{"formula": "reaction Ru(acac)2(CO)2(g) + 25 O3(g) → Ru(s) + 12 CO2(g) + 25 O2(g) + 7 H2O(g)", "case": "acac: acetylacetonate", "xc": "optB88-vdW//rev-vdW-DF2", "remark": "this method missed its lab check, putting depositions too far uphill", "reaction energy from total electronic energies [eV]": -85.04, "thermodynamic driving force as ΔG of reaction at 200 °C, each gas at 1 bar [eV]": -97.01, "thermodynamic driving force as ΔG of reaction at 300 °C, each gas at 1 bar [eV]": -99.56, "thermodynamic driving force as ΔG of reaction at 400 °C, each gas at 1 bar [eV]": -102.05}